crystal, space group, system, theory, remark, result
"Si(100)-p(2×2) (clean, buckled dimers)", -, "surface Si atom (bonded to 3 Si, and to I of the adsorbate; 0.3 Å below the adsorbate-free surface's top heavy atom) beside reacted HI (split into I (on Si) and H (on Si)), surface concentration Γ = 0.85 nm⁻²", PBEsol ΔSCF on r²SCAN+rVV10 geometries, "its lab check passed, but had no case like this; other products may be lower", "Si 2p3/2 binding energy (referenced to the vacuum level of the adsorbate-free surface, calibrated to one measured line) 104.88 eV; binding energy offset of the silicon 2p3/2 photoemission peak from the substrate's own peak 0.54 eV"
"Al2O3(0001) (α phase, bare surface)", -, "ligand transfer O* + SiF4 → O-SiF3* + F*, which hands F to a top Al atom (originally bonded to 3 O), 1.37 nm^2 surface supercell", r²SCAN+rVV10, -, length of the newly formed F-Al bond in the product 1.66 Å; length of the newly formed Si-O bond in the product 1.78 Å
"adsorbed HCHO on clean Pnma NiSi(010), with b the shortest cell edge", -, "non-dissociative adsorption, θ = 0.89 nm⁻²", rev-vdW-DF2, "the thin slab distorts; the surface is metastable, as it has a lower form", "shortest interfacial O-Si bond, adsorbate O to substrate Si 1.68 Å"
amorphous HfO2 with 6.7 OH per 100 Å² of surface, -, "phenylphosphonic acid adsorbed, simulation cell cross-section 1.19 nm²", r²SCAN+rVV10, one patch of a glass that a learned potential made, "Δμ_z of the cell on adsorption, with z along the outward normal and positive meaning positive end outward -0.02 e Å; ΔE_ZPE of adsorption 0.04 eV; harmonic ΔS of adsorption at 250 °C and 1 bar -231 J/(mol K)"
gas-phase dissociation MoPhF5 → MoPhF4 + F, -, -, r²SCAN-D4//ωB97X-D3(BJ), not checked against measurements, bond dissociation energy (BDE) at 0 K 3.46 eV
amorphous In-Ga-Zn oxide (In:Ga:Zn = 1:1:4), -, "In atom (bonded to 4 O; to 5 O without the defect; 2.41 Å from the defect) at an O vacancy (charge 0; the missing O was bonded to 1 In, 1 Ga and 2 Zn; nearest metals Ga at 1.6 Å, Zn at 1.7 Å, In at 2.4 Å, Zn at 2.6 Å and Zn at 3.3 Å)", r2SCAN meta-GGA, not checked against measurements; a learned potential made the glass; with the core hole its sign may differ, "In 1s binding energy shift without final-state effects, relative to the In average in the defect-free film 0.07 eV; In 1s binding energy shift in the initial-state approximation, relative to the same atom without the defect 0.31 eV"
Ti(HI)(NH)I2* fragmentation step giving Ti(NH)I2* + HI* on a TiN(100) slab with an N/Ti mixed termination, -, -, RPBE//rev-vdW-DF2, the top lies below the separated reactants or products, "E_TS − E_IS, with the adsorbed reactant as initial state -0.06 eV"
α-trisilicon tetranitride, P31c, "Se on the N site, 6c site, 3 silicon neighbours, average distance 1.73 Å, chemical potentials fixed at the pure-element values", r²SCAN with HSE06 band edges, not converged with the cell's size; not checked against measurements, formation energy (E_F = E_g/2) 5.70 eV; ground-state defect charge for E_F − E_V = E_g/2 1 e
the gas-phase reaction RuO4 + cyclo[NHSiH2NHSiH2] → RuO3(cyclo[NSiH2NHSiH2])(OH), -, second reactant: a molecular model of a silazane ring of two Si; surface modeled: silicon nitride, PW6B95-D3(BJ)//ωB97X-D3(BJ), "not checked against measurements; a structure keeps a stray imaginary mode; a species has a lower, rearranged form", 298 K reaction enthalpy 92.2 kJ mol⁻¹
"amorphous mixed oxide of indium, gallium and zinc in the atomic proportions 1:2:1", -, "O atom (neighbours Ga at 1.83 Å (which has 4 O), Ga at 1.89 Å (4 O), Zn at 1.92 Å (4 O); 2.41 Å from the defect) at an O vacancy (charge 0; the missing O was bonded to 3 Ga; nearest metals Ga at 1.5 Å, Ga at 1.7 Å, Ga at 2.6 Å, Ga at 3.4 Å and Zn at 3.4 Å)", r2SCAN meta-GGA, not checked against measurements; a learned potential made the glass; with the core hole its sign may differ, "O 1s binding energy shift without final-state effects, relative to the O average in the defect-free film 0.24 eV; O 1s binding energy shift in the initial-state approximation, relative to the same atom without the defect 0.39 eV"
elemental ruthenium (Ru), P6_3/mmc, "shear plane (10-10), shear direction [-12-10], remaining stresses zero", RPBE, the same calculation in r2SCAN missed its lab check; in r2SCAN an instability sets in before the peak, theoretical shear strength at the first true-stress peak 21.2 GPa
gaseous MoO2Br, -, name: bromodioxomolybdenum, ωB97X-D3(BJ), -, Mo–O distance (center to ligand) 1.669 Å; Mo–Br distance 2.400 Å; ∠Br–Mo–O 119 °; bond angle ∠(O–Mo–O) 112 °